formula; space group; case; functional; remark; result
PtTe; P42/m; -; r2SCAN+rVV10; -; area fraction of {001} facets in the Wulff shape 0.0 %
Gd2HgS4; Fd-3m; -; DFT-r2SCAN; -; cell volume per atom 26.2 Å³/atom
FeCd11As24; C222; -; r2SCAN+rVV10; -; theoretical E_gap 0.67 eV
KAgSe; P4/nmm; -; r2SCAN+rVV10; -; theoretical minimum direct energy gap 0.91 eV
ZrPd6Bi; P4/mmm; (113) surface plane; r2SCAN+rVV10; -; surface energy 1.64 J/m²
Sr6Pb2O; P21/c; -; r2SCAN+rVV10; -; "elongation of the equilibrium crystal shape 1.01; flatness of the Wulff construction 1.03; dominant facet family's share of the equilibrium crystal shape (ECS) area 32 %; ⟨γ⟩_Wulff 0.60 J/m²; formation energy E_f of 5 nm NPs -0.961 eV per atom; equilibrium crystal shape (ECS) sphericity Ψ 0.911"
orthorhombic Ti3Sn; -; -; DFT-r2SCAN; -; ΔE for the lowest-energy site swap of two unlike atoms 1.62 eV
Ag2GeSeS2; Cmc21; -; r2SCAN+rVV10; -; "calculated density 5.17 g cm⁻³; formation energy with respect to competing phases 19 meV atom⁻¹; energy of cohesion 3.47 eV per atom"
Ti16B; P-3m1; no spin; DFT-r2SCAN; -; "calculated density 4.49 g cm⁻³; energy of cohesion 4.78 eV per atom; N(EF) 0.617 per eV per atom"
Hf3GaC; Cmcm; (011) surface plane; DFT-r2SCAN; -; surface energy 2.09 J/m²
CaNi2Si2; I4/mmm; -; DFT-r2SCAN; -; magnetization M 0.00 μ_B/atom
Ti3AlN; Cmcm; -; DFT (LDA); -; formation energy from the elements -1.16 eV per atom
Fe3CoAl; Cm; -; DFT-r2SCAN; -; "maximum local magnetic moment 2.89 Bohr magnetons; magnetization 1.81 T; absolute value of the spin polarization at EF 36 %; energy gain of the FM state over the most stable alternative spin configuration 57 meV per magnetic atom"
CeRhGa3; Cmcm; -; DFT-r2SCAN; -; "calculated density 7.91 g cm⁻³; formation energy with respect to competing phases -10 meV atom⁻¹; energy of cohesion 4.37 eV per atom; N(EF) 0.49 per eV per atom"
HoRuGa3; Pm-3m; -; r2SCAN+rVV10; -; "calculated density 9.31 g cm⁻³; formation energy with respect to competing phases -3 meV atom⁻¹; N(EF) 0.32 per eV per atom"
Sr2AuSb; Fm-3m; (111) surface plane; r2SCAN+rVV10; -; surface energy 0.65 J/m²
Ba12La8ZrTi7Nb8O60; P3m1; -; DFT-HSE06; -; theoretical E_gap 4.09 eV
Hf2VFeAl2; Cmcm; (001) surface plane; DFT-r2SCAN; -; surface energy 2.12 J/m²
Co3Rh; P-6m2; double counting: fixed, kelvin: 600; r2SCAN+DMFT at 600 K with a fixed double counting; -; DMFT magnetic-ion character of the band-edge states (lesser of the two edge values, 0 if there is no gap or a broad band defines it) 0.00 %
ordered BeGeAs0.5P1.5; C2; (11-1) surface plane; HSE06, as a correction to r2SCAN+rVV10; about 0.3 eV less on a face of like energy; "HSE06 ionisation potential (IP) 5.62 eV; EA (HSE06) 4.16 eV"
B2 ScCu; -; -; r2SCAN+rVV10; -; "⟨γ⟩_Wulff 1.648 J/m²; dominant facet family's share of the equilibrium crystal shape (ECS) area 57 %; flatness of the Wulff construction 1; elongation of the equilibrium crystal shape 1; equilibrium crystal shape (ECS) sphericity Ψ 0.96; formation energy E_f of 5 nm NPs -0.047 eV per atom"
TiIrSi; Pnma; (210) surface; DFT-r2SCAN; on (210), with the saddle 0.51 eV below the gas; r2SCAN activation energy for H2O dissociation from the gas phase 0.00 eV
Ba2CdS3; Pnma; -; DFT-HSE06; -; "theoretical minimum direct energy gap 3.16 eV; theoretical Eg^SOC 3.14 eV"
LiZn2AlSe4; I-42m; -; DFT-r2SCAN; -; "calculated density 4.37 g cm⁻³; formation energy with respect to competing phases 6 meV atom⁻¹; energy of cohesion 3.33 eV per atom"